Computed values

Task: estimate the HSE06 result for Li on Sr's site in cubic SrTiO3 (Pm-3m) (remark: not checked against measurements).
Answer: highest stable charge 1 e and lowest stable charge -1 e

Q: What does DD-RSH-CAM give for a hydrogen atom occupying an oxygen lattice site in sinoite (N2OSi2) (remark: the carriers may be the host's own; a further charge may be stable; this method missed its lab check)?
A: The highest stable charge is 1 e and the lowest stable charge is -1 e.